First-principles data

| Formula | Method | Maximum stable defect charge q_max [e] | Lower limit of the stable charge-state range [e] |
|---|---|---|---|
| adatom of H on free-standing monolayer WSe2 (2H) under 2% biaxial tension | dielectric-dependent range-separated hybrid r²SCAN | 1 | -1 |